| crystal | symmetry | functional | energy of mixing from Ti2Nb4Ni9 and Zr4Ti2Ni9 in the Cm structure [meV/atom] |
|---|---|---|---|
| Zr3Ti2NbNi9 | Cm | MACE-MPA-0 (machine-learned potential) | 4.364 |